Calculated properties

Formula  System  Functional  d_NN(Sc–Se) at q = +2 [Å]  Distance of the Sc atom from the lattice site, charge +2 [Å]  d_NN(Sc–Se) at q = 0 [Å]  Distance of the Sc atom from the lattice site, charge 0 [Å]  d_NN(Sc–Se) at q = -1 [Å]  Distance of the Sc atom from the lattice site, charge -1 [Å]
alpha-arsenic triselenide  scandium dopant on an arsenic site (Sc_As), on the 4e site with 3 Se neighbours at a mean 2.42 Å  HSE06  2.59  1.19  2.55  0.50  2.62  0.64